Computed values

Compound; Case; Functional; Remark; Harm. freq. [cm^-1]; Harmonic frequency of the deuterated isotopologue (D replacing H) [cm^-1]
siloxane-terminated α-quartz SiO2(0001); "band of the Si-N stretch of N bonded to two C and Si (mixed with the symmetric N-C stretch of CH3 bonded to N; motion of the slab's own bonds; one mode per cell) at the reacting site after the step SiMe3(NMe2) → SiMe3* + NMe2*, cell area 1.4 nm²"; r2SCAN+rVV10; "such values missed their lab check in r2SCAN+rVV10; the product may have lower forms; less sure, as it couples to atoms that were held"; 701; 663